1. AgPS (space group Pnma), (011) surface, ending in Ag over P: DFT (r2SCAN) surface relaxation Δz of the outer Ag atoms (relative to the slab center, outward positive) -0.56 Å